hybrid DFT (HSE06) predicts that Te_Si–In_Si in diamond cubic Si (Fd-3m, #227) (lowest-energy configuration for each charge state) (remark: a charge isn't stable at this strain) has a transition level above the valence band top at -2% biaxial strain in the (001) plane in the most favourable orientation (+1/0) of 0.899 eV and a transition level above the valence band top at +2% biaxial strain in the (001) plane in the most favourable orientation (+1/0) of 0.858 eV.